MnN (P4/mmm) was studied in r2SCAN+U, where its crystal density equals 5.19 g/cm^3, its energy relative to competing phases equals 92 meV per atom and its D(EF) equals 0.24 per eV per atom.
Within r²SCAN, RbZr5Ta2N8 (R-3m) is found to have a crystal density of 8.43 g/cm^3, an energy relative to competing phases of 98 meV per atom, an atomization energy per atom of 6.78 eV per atom and a D(EF) of 0.32 per eV per atom.
CuBTe2 (P-3m1) was studied in HSE06+D3, where its crystal density equals 6.46 g/cm^3 and its energy relative to competing phases equals 310 meV per atom.
AgCu2SbS4 (I-42m) was studied in r2SCAN+rVV10, where its crystal density equals 4.90 g/cm^3, its energy relative to competing phases equals 27 meV per atom, its atomization energy per atom equals 3.57 eV per atom and its D(EF) equals 0.00 per eV per atom.